DFT results

Cs2CaZnAs2 in Ibam / r2SCAN+rVV10 shifted to the HSE06 gap / refractive index at long wavelengths: 2.64 / electronic permittivity: 6.99 / refractive index at 589 nm: 3.12 / birefringence at long wavelengths: 0.152 / birefringence at 589 nm: 0.287 / onset of direct absorption at 1 per μm: 2.23 eV
C18H12CrF6 in P-1 / r2SCAN+rVV10 shifted to the HSE06 gap / refractive index at long wavelengths: 1.80 / electronic permittivity: 3.23 / refractive index at 589 nm: 1.86 / birefringence at long wavelengths: 0.049 / birefringence at 589 nm: 0.088 / Abbe number: 14